Task: estimate the r2SCAN result for wide sample 6 of the Si0.5Ge0.5/amorphous Ti0.50(Si,Ge)0.50 interface with Ga in place of Si at site 3 of layer 2 (surrounded by 2 Ge and 2 Si).
Answer: volume added by the dopant 0.0848 Å³, energy left once the dopant is taken out 0.00050 eV and volume change left once the dopant is taken out, in size 0.38 Å³

Q: What does BEEF-vdW (Quantum ESPRESSO) give for oxygen on Ir(111) at -2% strain?
A: The O adsorption energy at 1/4 ML is -1.43 eV and the change in work function at 1/4 ML is 0.58 eV.